Ni2Zn3Si (Fd-3m): calculated and measured properties

### Lattice constant a
| source | value | notes |
|---|---|---|
| PBE | 10.73 Å | calculated |
| experiment | 10.718 Å | eta (unfilled Ti2Ni type) |